formula; symmetry; case; functional; remark; result
Ga5Ge; Cmmm; -; vdW-DF3-opt2; -; electronic density of states near the Fermi level (within about 0.2 eV) 0.362 states/eV per atom
Mg2PtAg3O6; -; (010) film, about 14 Å thick ({11-20} on the underlying hexagonal axes); HISS; -; electronic density of states near the Fermi level (within about 0.2 eV) 0.358 states/eV per atom
TiZn3; P63/mmc; (0001) face, t_film = 4.3 Å; LDA; -; electronic density of states near the Fermi level (within about 0.2 eV) 0.845 states/eV per atom
Hf2O; Pnnm; (001) surface, 7.9 Å film; r²SCAN+D3(BJ); -; electronic density of states near the Fermi level (within about 0.2 eV) 0.628 states/eV per atom
B4RuU; Cmmm; (010) face, t_film = 14.0 Å; r²SCAN+rVV10; -; electronic density of states near the Fermi level (within about 0.2 eV) 0.914 states/eV per atom
CoRu2; P-3m1; (0001) face, t_film = 18.9 Å; optB88-vdW; -; "electronic density of states near the Fermi level (within about 0.2 eV) 1.508 states/eV per atom; spin polarisation of the electronic states near the Fermi level -2.60 %; largest single-site spin moment (m_max) 0.846 μ_B"
Fe4Ni5; Immm; (010) face, t_film = 4.4 Å; PBEsol; -; "electronic density of states near the Fermi level (within about 0.2 eV) 1.354 states/eV per atom; spin polarisation of the electronic states near the Fermi level -73.03 %; largest single-site spin moment (m_max) 2.916 μ_B"
Hf3TiAs4; P3m1; (11-20) surface, 5.6 Å film; HSE06; -; electronic density of states near the Fermi level (within about 0.2 eV) 0.312 states/eV per atom
AgAu5Pd6; P2/m; (001) face, t_film = 6.9 Å; PBEsol; -; electronic density of states near the Fermi level (within about 0.2 eV) 0.871 states/eV per atom
PdScY; Pnma; (001) face, t_film = 16.6 Å; MS1; -; electronic density of states near the Fermi level (within about 0.2 eV) 1.175 states/eV per atom
Hf2NbS8Sn; P2/m; ultrathin sheet, layer count 1; rVV10; -; electronic density of states near the Fermi level (within about 0.2 eV) 0.282 states/eV per atom
NbTe4Zr; C2/m; ultrathin sheet, 2L; LDA; -; electronic density of states near the Fermi level (within about 0.2 eV) 0.608 states/eV per atom
La5Se4S; I4/mmm; (110) surface, 9.0 Å film; mBEEF; doubtful; electronic density of states near the Fermi level (within about 0.2 eV) 0.408 states/eV per atom
BaSrPtSi; -; (11-20) film, about 11 Å thick (on the ordered crystal's own axes), with La for the outermost Ba; HSE06; -; electronic density of states near the Fermi level (within about 0.2 eV) 0.583 states/eV per atom
AgHfNb; -; (100)-oriented film, with a thickness of about 8 Å; HSE06; -; electronic density of states near the Fermi level (within about 0.2 eV) 0.624 states/eV per atom
PtSc3Si2Zn3; P-62m; (10-10) face, t_film = 22.5 Å; LDA; -; electronic density of states near the Fermi level (within about 0.2 eV) 0.416 states/eV per atom
Ag2GeSr2; C2/c; -; r2SCAN; -; electronic density of states near the Fermi level (within about 0.2 eV) 0.190 states/eV per atom
NiPd2Sn4; R-3m; (10-11) face, t_film = 7.2 Å; r2SCAN; -; electronic density of states near the Fermi level (within about 0.2 eV) 0.441 states/eV per atom
Ni2SnSb; P-6m2; (11-20) surface, 9.8 Å film; HSE06; -; electronic density of states near the Fermi level (within about 0.2 eV) 0.454 states/eV per atom
CrRh8; I4/mmm; -; rev-vdW-DF2; -; electronic density of states near the Fermi level (within about 0.2 eV) 1.032 states/eV per atom
AlIn4Mg5; P4/mmm; -; r²SCAN+SOC; -; electronic density of states near the Fermi level (within about 0.2 eV) 0.342 states/eV per atom
NbScSi; P4/nmm; (100) face, t_film = 5.8 Å; optB86b-vdW; doubtful; electronic density of states near the Fermi level (within about 0.2 eV) 1.257 states/eV per atom
Sr2Pd4As3; I-4m2; (100) surface, 6.4 Å film; r²SCAN+D3(BJ)-ATM; doubtful; electronic density of states near the Fermi level (within about 0.2 eV) 0.461 states/eV per atom
S6SnTaTi; Cm; -; LDA; -; electronic density of states near the Fermi level (within about 0.2 eV) 0.306 states/eV per atom
CoGeSn; F-43m; (110) face, t_film = 6.2 Å; LDA; doubtful: the k-mesh, or the interpolation on it, may be too coarse; electronic density of states near the Fermi level (within about 0.2 eV) 0.755 states/eV per atom
AlNbNiRu; F-43m; (110) face, t_film = 8.6 Å; r2SCAN; -; electronic density of states near the Fermi level (within about 0.2 eV) 0.687 states/eV per atom
Ba2BiCu2S5; C2/m; (010) face, t_film = 4.0 Å; r²SCAN+D3(BJ)-ATM; -; electronic density of states near the Fermi level (within about 0.2 eV) 0.497 states/eV per atom
GdPPt; -; (11-20)-oriented film, with a thickness of about 10 Å; PBEsol; -; "electronic density of states near the Fermi level (within about 0.2 eV) 0.383 states/eV per atom; spin polarisation of the electronic states near the Fermi level -5.10 %; largest single-site spin moment (m_max) 6.788 μ_B"
AsMo2S2; P21/m; -; r²SCAN+rVV10; -; electronic density of states near the Fermi level (within about 0.2 eV) 0.321 states/eV per atom
GeNiV; P21/m; (001) face, t_film = 6.7 Å; LDA; -; electronic density of states near the Fermi level (within about 0.2 eV) 0.679 states/eV per atom
S6SnTaV; Cm; -; MS-B86bl; doubtful: the average over energy may be far from the value at the Fermi level itself, and can even change the other way; electronic density of states near the Fermi level (within about 0.2 eV) 0.149 states/eV per atom
FeNiSe4; C2/m; ultrathin sheet, 2L; r2SCAN; -; "electronic density of states near the Fermi level (within about 0.2 eV) 0.453 states/eV per atom; spin polarisation of the electronic states near the Fermi level -53.58 %; largest single-site spin moment (m_max) 1.975 μ_B"